PBEsol on HSE06 geometries run on wurtzite GaN (P63mc), Pb on Ga's site, charge 0, spin 1/2, about C3v symmetry, nucleus: Ga with 4 N at 1.92 to 1.96 Å, 3.96 Å from the atom with the most spin, mean of 6 alike (remark: the sign means little, as η is near 1) finished: nuclear quadrupole coupling constant (NQCC) of gallium-69 = -5.71 MHz
PBEsol on HSE06 geometries run on β-Ga2O3 (C2/m), Li on Ga's site next to Si on Ga's site, charge 0, spin 1/2, on the Ga site with 4 O at a mean 1.84 Å and the Ga site with 4 O at a mean 1.84 Å, about C1 symmetry, nucleus: Ga with 6 O at 1.93 to 2.08 Å, 2.01 Å from the atom with the most spin finished: nuclear quadrupole coupling constant (NQCC) of gallium-69 = 10.8 MHz, site spin magnetisation (Voronoi-cell integration) = -0.005 electrons